First-principles data

Within DFT-LDA, ordered Cd0.25Hg0.25Mg0.125Zn0.375Se (space group Cm) is found to have a hole conductivity effective mass (directional harmonic mean) of 0.108 mₑ.
ordered PbS0.5Se0.5 (space group P3m1) was studied in DFT (PBEsol), where its hole conductivity effective mass (directional harmonic mean) equals 0.242 mₑ.
A sheet of ordered Mg0.5Zn0.5I2 (space group P2/m) (1 layer) was studied in rev-vdW-DF2, where its hole conductivity effective mass (directional harmonic mean) equals 0.513 mₑ.
A sheet of Zr8N8Cl6IBr was studied in DFT (PBEsol), where its hole conductivity effective mass (directional harmonic mean) equals 0.441 mₑ and its ΔE_mix vs. isostructural 2D Zr4N4Cl3Br and 2D Zr4N4Cl3I equals 0.111 meV per atom.
Within PBE+D3(BJ), a sheet of Hf3S5Te (space group R3) (2 layers) is found to have a hole conductivity effective mass (directional harmonic mean) of 0.252 mₑ.
Within DFT (PBEsol), LaBi3Sc2Al2O12 (space group P-4) is found to have a hole conductivity effective mass (directional harmonic mean) of 0.737 mₑ.
InScZnO4 (space group R3m) was studied in DFT (PBEsol), where its hole conductivity effective mass (directional harmonic mean) equals 1.938 mₑ, its Hill-averaged shear modulus GH equals 53.29 GPa, its Hill Young's modulus EH equals 144.0 GPa, its C11 equals 254.5 GPa and its C12 equals 161.7 GPa.
A sheet of 2H-WTe2 (4 layers) was studied in LDA (VWN) (remark: doubtful), where its hole conductivity effective mass (directional harmonic mean) equals 0.419 mₑ.
Within r2SCAN+D3(BJ), a sheet of 4H-CdI2 (3 layers) is found to have a hole conductivity effective mass (directional harmonic mean) of 0.763 mₑ.
Within r2SCAN+D3(BJ), a sheet of BiSb5Te9 (space group Cm) (1 layer) is found to have a hole conductivity effective mass (directional harmonic mean) of 0.481 mₑ.
Cs3Rb3Cl3I2Br (space group Cmm2) was studied in DFT (PBEsol) (remark: doubtful), where its hole conductivity effective mass (directional harmonic mean) equals 1.177 mₑ.
Within DFT-LDA, a sheet of WSSe (space group P-3m1) (4 layers) is found to have a hole conductivity effective mass (directional harmonic mean) of 0.718 mₑ.